We ran HSE06 on Sc2CuGa3 [P3m1] and found that its theoretical bandgap is 0.0 eV.